First-principles data

Formula; System; Method; Lattice constant a [Å]; Lattice constant c [Å]; Density [g/cm³]; Mean distance to the nearest neighbour [Å]; Shortest distance from S to its first shell of neighbours [Å]; Longest distance from S to its first shell of neighbours [Å]; experiment
2H-WS2; +0.75% biaxial strain parallel to (0001); r2SCAN+D3(BJ); 3.193; 12.36; 7.546; 2.410; 2.410; 2.410; "unstrained WS2 (2H, P63/mmc): a = 3.154 Å; unstrained WS2 (C7, P63/mmc): density = 7.5 g/cm³"